| compound | space group | case | theory | remark | result |
|---|---|---|---|---|---|
| Au$_{3}$Mg | No. 139 | uniaxially strained by -1% along [001] | OFR2 | - | density of states within about 0.2 eV of the Fermi level 0.290 states/eV per atom; mean Fermi velocity 11.70 10⁵ m/s; energy relative to the unstrained cell 0.252 meV/atom; uniaxial stress, positive in tension -0.525 GPa |
| TiWAl$_{6}$ | No. 12 | +1% axial strain along [100] at fixed cross-section | WC | - | density of states within about 0.2 eV of the Fermi level 0.242 states/eV per atom |
| CsCl-type RhIn | No. 221 | - | GW (G0W0@PBE) | - | density of states within about 0.2 eV of the Fermi level 0.622 states/eV per atom; mean Fermi velocity 3.669 10⁵ m/s |
| TaTi$_{2}$Se$_{4}$Te$_{2}$ | No. 156 | biaxially strained by +2% in the (0001) plane | rMS-RPBEl | doubtful: the average over energy may be far from the value at the Fermi level itself, and can even change the other way | density of states within about 0.2 eV of the Fermi level 0.731 states/eV per atom |
| UCu$_{2}$ | No. 63 | - | DFT-HSE06 | - | density of states within about 0.2 eV of the Fermi level 0.574 states/eV per atom; spin polarisation near the Fermi level 18.25 %; largest spin moment on one atom 2.670 μB |
| Pt$_{2}$AgAuGa$_{4}$ | No. 6 | biaxially strained by -1% in the (010) plane | DFT-PBEsol | - | density of states within about 0.2 eV of the Fermi level 0.282 states/eV per atom; energy relative to the unstrained cell 1.351 meV/atom; mean in-plane stress, positive in tension -1.243 GPa |
| Ga$_{4}$N$_{3}$P | No. 160 | P = 4 GPa | DFT-PBEsol | - | density of states within about 0.2 eV of the Fermi level 0.078 states/eV per atom |
| ZnY2Cu2 | P4/mbm | - | DFT-PBEsol | doubtful | density of states within about 0.2 eV of the Fermi level 0.795 states/eV per atom |
| Ni$_{2}$CoGe | No. 216 | - | DFT (LDA) | - | density of states within about 0.2 eV of the Fermi level 1.050 states/eV per atom; mean Fermi velocity 2.097 10⁵ m/s |
| PtHg$_{5}$ | No. 189 | - | DFT-HSE06 | - | density of states within about 0.2 eV of the Fermi level 0.257 states/eV per atom |
| Fe$_{7}$Co$_{2}$ | No. 164 | - | DFT-r2SCAN | - | density of states within about 0.2 eV of the Fermi level 0.313 states/eV per atom; spin polarisation near the Fermi level -22.03 %; largest spin moment on one atom 2.827 μB |
| Rh | - | - | DFT-r2SCAN | - | density of states within about 0.2 eV of the Fermi level 1.263 states/eV per atom; mean Fermi velocity 6.314 10⁵ m/s |
| Zr$_{2}$CoGe | No. 11 | - | DFT-r2SCAN | - | density of states within about 0.2 eV of the Fermi level 0.911 states/eV per atom |
| Fe$_{3}$Al$_{2}$Sn | No. 164 | - | DFT-PBEsol | - | density of states within about 0.2 eV of the Fermi level 1.010 states/eV per atom; spin polarisation near the Fermi level -54.83 %; largest spin moment on one atom 0.444 μB; magnetocrystalline anisotropy (positive for an easy axis) 0.001 meV/atom; magnetocrystalline anisotropy per volume (positive for an easy axis) 0.009 MJ/m³; orbital moment of the most magnetic element 0.023 μB |
| SnHg4SeTe4 | I4/mmm | - | DFT-r2SCAN | - | density of states within about 0.2 eV of the Fermi level 0.434 states/eV per atom |
| AuPbBi | No. 156 | biaxially strained by -1% in the (0001) plane | MS0 | - | density of states within about 0.2 eV of the Fermi level 0.455 states/eV per atom; mean Fermi velocity 9.932 10⁵ m/s; mean in-plane stress, positive in tension -0.422 GPa |
| VMoS$_{2}$Se$_{2}$ | No. 160 | biaxially strained by -2.4% in the (0001) plane | r²SCAN+D3(BJ) | - | density of states within about 0.2 eV of the Fermi level 0.126 states/eV per atom; spin polarisation near the Fermi level -56.55 %; largest spin moment on one atom 0.969 μB; energy relative to the unstrained cell 16.83 meV/atom; mean in-plane stress, positive in tension -6.095 GPa |
| La$_{2}$AgSi | No. 225 | - | DFT-r2SCAN | - | density of states within about 0.2 eV of the Fermi level 0.927 states/eV per atom; mean Fermi velocity 2.525 10⁵ m/s; Poisson's ratio (Hill average) 0.341; longitudinal speed of sound in a polycrystal 3.736 km/s; transverse speed of sound in a polycrystal 1.834 km/s; elastic Debye temperature 205.2 K |
| Sc$_{4}$PtNi$_{2}$Al | No. 166 | - | DFT-PBEsol | - | density of states within about 0.2 eV of the Fermi level 0.697 states/eV per atom |
| PdSi | F-43m | - | HISS | - | density of states within about 0.2 eV of the Fermi level 0.353 states/eV per atom; mean Fermi velocity 12.28 10⁵ m/s; energy relative to the Pnma structure 663.3 meV/atom |
| AgPd$_{2}$Zn | No. 123 | initial symmetry P4/mmm | DFT-HSE06 | - | density of states within about 0.2 eV of the Fermi level 0.196 states/eV per atom; shear modulus (Hill average) 44.54 GPa; Young's modulus (Hill average) 119.9 GPa; energy relative to the Fm-3m structure -47.96 meV/atom; Poisson's ratio (Hill average) 0.346; longitudinal speed of sound in a polycrystal 4.239 km/s |
| GaS | No. 194 | initialized in the wurtzite phase | DFT-r2SCAN | doubtful | density of states within about 0.2 eV of the Fermi level 0.361 states/eV per atom |
| Zr$_{2}$FeIr$_{2}$CoGa$_{2}$ | No. 115 | - | DFT (LDA) | - | density of states within about 0.2 eV of the Fermi level 0.476 states/eV per atom; spin polarisation near the Fermi level -13.54 %; largest spin moment on one atom 0.738 μB |
| ZnRhTe | No. 216 | in the unit cell of MnRhTe | WC | - | density of states within about 0.2 eV of the Fermi level 0.468 states/eV per atom; mean Fermi velocity 6.349 10⁵ m/s |
| Fe$_{3}$Ni$_{5}$ | No. 123 | in the unit cell of Pt$_{3}$Ni$_{5}$ | DFT-PBEsol | - | density of states within about 0.2 eV of the Fermi level 0.970 states/eV per atom; spin polarisation near the Fermi level -61.22 %; largest spin moment on one atom 2.780 μB; magnetocrystalline anisotropy (positive for an easy axis) -0.039 meV/atom; magnetocrystalline anisotropy per volume (positive for an easy axis) -0.512 MJ/m³; orbital moment of the most magnetic element 0.064 μB |
| Co$_{4}$PtPd$_{2}$Ni$_{3}$ | No. 99 | - | AM05 | - | density of states within about 0.2 eV of the Fermi level 1.341 states/eV per atom; spin polarisation near the Fermi level -70.68 %; largest spin moment on one atom 1.822 μB |
| Hf$_{2}$NbSi$_{2}$Ge | No. 65 | - | r²SCAN+SOC | doubtful | density of states within about 0.2 eV of the Fermi level 0.452 states/eV per atom |
| 1T-VSe2 | P-3m1 | at 0.5 GPa | rVV10 | - | density of states within about 0.2 eV of the Fermi level 0.537 states/eV per atom; mean Fermi velocity 2.915 10⁵ m/s; spin polarisation near the Fermi level 4.44 %; largest spin moment on one atom 0.807 μB |
| Hf$_{2}$CoNi$_{3}$Si$_{4}$ | No. 8 | +1.5% shear, axes [001] and [010] | DFT (LDA) | - | density of states within about 0.2 eV of the Fermi level 0.684 states/eV per atom |
| PbSiC$_{2}$ | No. 25 | P = 1.5 GPa | DFT (LDA) | - | density of states within about 0.2 eV of the Fermi level 0.327 states/eV per atom |
| Hf$_{4}$N$_{2}$AsS | No. 187 | in the unit cell of Hf$_{4}$C$_{2}$AsS | MS-PBEl | - | density of states within about 0.2 eV of the Fermi level 0.372 states/eV per atom |
| BaAu$_{4}$Sb$_{2}$ | No. 166 | - | v2-sregTM | - | density of states within about 0.2 eV of the Fermi level 0.242 states/eV per atom |